a-Ga-Zn-O (cation ratio Ga:Zn = 1:1), O atom (bonded to 1 Ga and 2 Zn; to 1 Ga and 3 Zn without the defect; 2.36 Å from the defect) at interstitial H (charge +1; as a hydroxyl; nearest metals Ga at 2.4 Å, Zn at 2.6 Å, Ga at 2.7 Å, Zn at 2.9 Å and Ga at 3.1 Å)
functional: r2SCAN
remark: not checked against measurements; a learned potential made the glass; without the cell's charged background, about 0.2 eV higher per unit of positive charge; with the core hole its sign may differ
initial-state chemical shift of the O 1s binding energy from its mean in the defect-free film: -0.21 eV
initial-state O 1s core-level binding energy shift relative to the same atom in the defect-free structure: -0.38 eV

a-InGaZnO (In:Ga:Zn = 2:1:1), O atom (neighbours Ga at 1.89 Å (which has 5 O), In at 2.14 Å (6 O), In at 2.18 Å (6 O), In at 2.48 Å (6 O)), quenched sample no. 8, free of defects
functional: r2SCAN
remark: not checked against measurements; a learned potential made the glass
initial-state chemical shift of the O 1s binding energy from its mean in the defect-free film: -0.05 eV

a-In-Ga-O (cation ratio In:Ga = 2:1), O atom (of a hydroxyl; neighbours Ga at 1.90 Å (which has 5 O), In at 2.19 Å (5 O); H at 0.981 Å; 0.98 Å from the defect) at interstitial H (charge -1; as a hydroxyl; nearest metals Ga at 2.3 Å, Ga at 2.4 Å, In at 2.6 Å, In at 2.8 Å and Ga at 3.0 Å)
functional: r2SCAN
remark: not checked against measurements; a learned potential made the glass; it may ionize in a larger cell; metals trap two of the electrons, and in HSE06 such forms are almost never as stable as charge +1; includes a lasting rearrangement of the glass; without the cell's charged background, about 0.2 eV higher per unit of positive charge; with the core hole its sign may differ
initial-state chemical shift of the O 1s binding energy from its mean in the defect-free film: -0.40 eV
initial-state O 1s core-level binding energy shift relative to the same atom in the defect-free structure: -0.15 eV

a-Ga-Zn-O (cation ratio Ga:Zn = 2:1), O atom (bonded to 2 Ga and 2 Zn; 3.85 Å from the defect) at an O vacancy holding two H (charge +2; as one H on metal and a hydroxyl; the missing O was bonded to 2 Ga and 1 Zn; nearest metals Ga at 1.7 Å, Zn at 2.0 Å, Ga at 2.5 Å, Zn at 2.9 Å and Ga at 3.1 Å)
functional: r2SCAN
remark: not checked against measurements; a learned potential made the glass; includes a lasting rearrangement of the glass; without the cell's charged background, about 0.2 eV higher per unit of positive charge; with the core hole its sign may differ
initial-state chemical shift of the O 1s binding energy from its mean in the defect-free film: -0.67 eV
initial-state O 1s core-level binding energy shift relative to the same atom in the defect-free structure: -0.29 eV

a-In-Zn-O (cation ratio In:Zn = 1:5), O atom (bonded to 1 In and 3 Zn; 2.97 Å from the defect) at an O vacancy holding two H (charge +2; as one H on metal and a hydroxyl; the missing O was bonded to 4 Zn; nearest metals Zn at 1.9 Å, Zn at 2.0 Å, Zn at 2.2 Å, Zn at 2.4 Å and Zn at 2.7 Å)
functional: r2SCAN
remark: not checked against measurements; a learned potential made the glass; without the cell's charged background, about 0.2 eV higher per unit of positive charge; with the core hole its sign may differ
initial-state chemical shift of the O 1s binding energy from its mean in the defect-free film: 0.01 eV
initial-state O 1s core-level binding energy shift relative to the same atom in the defect-free structure: -0.04 eV

a-In-Zn-O (cation ratio In:Zn = 1:2), O atom (bonded to 4 Zn; 3.06 Å from the defect) at an O vacancy holding two H (charge 0; as two H on metals; the missing O was bonded to 1 In and 3 Zn; nearest metals Zn at 1.9 Å, Zn at 2.0 Å, In at 2.1 Å, Zn at 2.7 Å and Zn at 2.9 Å)
functional: r2SCAN
remark: not checked against measurements; a learned potential made the glass; with the core hole its sign may differ
initial-state chemical shift of the O 1s binding energy from its mean in the defect-free film: 0.42 eV
initial-state O 1s core-level binding energy shift relative to the same atom in the defect-free structure: 0.04 eV

a-InGaZnO (In:Ga:Zn = 2:1:3), O atom (bonded to 1 In and 2 Zn; 3.66 Å from the defect) at interstitial H (charge +1; as a hydroxyl; nearest metals Zn at 2.3 Å, Zn at 2.5 Å, Zn at 2.5 Å, Zn at 2.6 Å and Ga at 2.8 Å)
functional: r2SCAN
remark: not checked against measurements; a learned potential made the glass; without the cell's charged background, about 0.2 eV higher per unit of positive charge; with the core hole its sign may differ
initial-state chemical shift of the O 1s binding energy from its mean in the defect-free film: -0.63 eV
initial-state O 1s core-level binding energy shift relative to the same atom in the defect-free structure: 0.04 eV

a-Ga-Zn-O (cation ratio Ga:Zn = 5:1), O atom (of a hydroxyl; neighbours Ga at 2.02 Å (which has 5 O), Ga at 2.04 Å (5 O); H at 0.967 Å; 0.97 Å from the defect) at interstitial H (charge -1; as a hydroxyl; nearest metals Ga at 2.4 Å, Ga at 2.5 Å, Ga at 2.9 Å, Ga at 3.0 Å and Ga at 3.2 Å)
functional: r2SCAN
remark: not checked against measurements; a learned potential made the glass; metals trap two of the electrons; includes a lasting rearrangement of the glass; without the cell's charged background, about 0.2 eV higher per unit of positive charge; with the core hole its sign may differ
initial-state chemical shift of the O 1s binding energy from its mean in the defect-free film: -0.19 eV
initial-state O 1s core-level binding energy shift relative to the same atom in the defect-free structure: -0.80 eV

amorphous In2O3, O atom (bonded to 4 In; 2.84 Å from the defect) at an O vacancy holding two H (charge +2; as one H on metal and a hydroxyl; the missing O was bonded to 3 In; nearest metals In at 2.2 Å, In at 2.3 Å, In at 2.4 Å, In at 3.2 Å and In at 3.2 Å)
functional: r2SCAN
remark: not checked against measurements; a learned potential made the glass; without the cell's charged background, about 0.2 eV higher per unit of positive charge; with the core hole its sign may differ
initial-state chemical shift of the O 1s binding energy from its mean in the defect-free film: 0.51 eV
initial-state O 1s core-level binding energy shift relative to the same atom in the defect-free structure: 0.14 eV

amorphous In-Ga-Zn oxide (In:Ga:Zn = 3:1:2), O atom (bonded to 3 In and 1 Zn; 3.29 Å from the defect) at two interstitial H from a split H2 (charge 0; as one H on metal and a hydroxyl; the metals nearest to either H are Zn at 1.6 Å, Zn at 1.9 Å, Ga at 2.3 Å, Zn at 2.5 Å and In at 2.7 Å)
functional: r2SCAN
remark: not checked against measurements; a learned potential made the glass; includes a lasting rearrangement of the glass; with the core hole its sign may differ
initial-state chemical shift of the O 1s binding energy from its mean in the defect-free film: -0.28 eV
initial-state O 1s core-level binding energy shift relative to the same atom in the defect-free structure: -0.07 eV

a-In-Zn-O (cation ratio In:Zn = 5:1), O atom (bonded to 3 In; to 4 In without the defect; 3.11 Å from the defect) at interstitial H (charge -1; as a hydroxyl; nearest metals Zn at 2.5 Å, In at 2.7 Å, In at 2.9 Å, In at 2.9 Å and In at 3.1 Å)
functional: r2SCAN
remark: not checked against measurements; a learned potential made the glass; it may ionize in a larger cell; metals trap two of the electrons, and in HSE06 such forms are almost never as stable as charge +1; includes a lasting rearrangement of the glass; without the cell's charged background, about 0.2 eV higher per unit of positive charge; with the core hole its sign may differ
initial-state chemical shift of the O 1s binding energy from its mean in the defect-free film: -0.52 eV
initial-state O 1s core-level binding energy shift relative to the same atom in the defect-free structure: -0.78 eV

a-In-Ga-O (cation ratio In:Ga = 1:5), O atom (bonded to 3 Ga; 3.67 Å from the defect) at an O vacancy (charge +2; the missing O was bonded to 3 Ga; nearest metals Ga at 2.0 Å, Ga at 2.0 Å, Ga at 2.3 Å, Ga at 2.8 Å and Ga at 3.0 Å)
functional: r2SCAN
remark: not checked against measurements; a learned potential made the glass; without the cell's charged background, about 0.2 eV higher per unit of positive charge; with the core hole its sign may differ
initial-state chemical shift of the O 1s binding energy from its mean in the defect-free film: -0.32 eV
initial-state O 1s core-level binding energy shift relative to the same atom in the defect-free structure: 0.23 eV

a-Ga-Zn-O (cation ratio Ga:Zn = 1:2), O atom (bonded to 1 Ga and 3 Zn; 2.94 Å from the defect) at interstitial H (charge -1; as H on metal; nearest metals Zn at 1.6 Å, Zn at 1.7 Å, Zn at 2.9 Å, Zn at 3.1 Å and Ga at 3.2 Å)
functional: r2SCAN
remark: not checked against measurements; a learned potential made the glass; usually not the lowest form at this charge; without the cell's charged background, about 0.2 eV higher per unit of positive charge; with the core hole its sign may differ
initial-state chemical shift of the O 1s binding energy from its mean in the defect-free film: -0.10 eV
initial-state O 1s core-level binding energy shift relative to the same atom in the defect-free structure: -0.21 eV

amorphous In-Zn oxide (In:Zn = 1:1), O atom (bonded to 3 In and 1 Zn; 3.92 Å from the defect) at interstitial H (charge +1; as a hydroxyl; nearest metals In at 2.4 Å, Zn at 2.4 Å, In at 2.7 Å, Zn at 2.7 Å and In at 2.7 Å)
functional: r2SCAN
remark: not checked against measurements; a learned potential made the glass; without the cell's charged background, about 0.2 eV higher per unit of positive charge; with the core hole its sign may differ
initial-state chemical shift of the O 1s binding energy from its mean in the defect-free film: 0.57 eV
initial-state O 1s core-level binding energy shift relative to the same atom in the defect-free structure: 0.12 eV

amorphous InGaZnO4, O atom (bonded to 2 In and 1 Ga; 3.69 Å from the defect) at an O vacancy with one H 4.2 Å away (charge -1; as H on metal; the missing O was bonded to 2 In, 1 Ga and 1 Zn; the metals nearest to the vacant site are In at 1.6 Å, In at 2.0 Å, Zn at 2.2 Å, Ga at 3.3 Å and Ga at 3.4 Å)
functional: r2SCAN
remark: not checked against measurements; a learned potential made the glass; metals trap two of the electrons, and in HSE06 such forms are almost never as stable as charge +1; without the cell's charged background, about 0.2 eV higher per unit of positive charge; with the core hole its sign may differ
initial-state chemical shift of the O 1s binding energy from its mean in the defect-free film: -0.17 eV
initial-state O 1s core-level binding energy shift relative to the same atom in the defect-free structure: -0.24 eV

a-InGaZnO (In:Ga:Zn = 10:1:1), O atom (bonded to 4 In; 3.03 Å from the defect) at interstitial H (charge +1; as a hydroxyl; nearest metals In at 2.6 Å, In at 2.6 Å, Zn at 2.7 Å, In at 2.8 Å and In at 3.3 Å)
functional: r2SCAN
remark: not checked against measurements; a learned potential made the glass; without the cell's charged background, about 0.2 eV higher per unit of positive charge; with the core hole its sign may differ
initial-state chemical shift of the O 1s binding energy from its mean in the defect-free film: 0.04 eV
initial-state O 1s core-level binding energy shift relative to the same atom in the defect-free structure: 0.03 eV